Calculated properties

PtSSe (Se-Pt-S from the bottom) on PtS2 bilayer as its top layer slides from the AbC AbC into the AbC BcA stacking, sites lettered from the bottom, anions in capitals, strained to a common lattice by HSE06-D3(BJ) on r2SCAN+rVV10 geometries (remark: not checked against measurements) -> change in electrostatic potential difference across the slab (vacuum above minus vacuum below) -41.7 mV, switchable 2D polarization (half the absolute change in out-of-plane dipole moment per unit area) 0.185 pC/m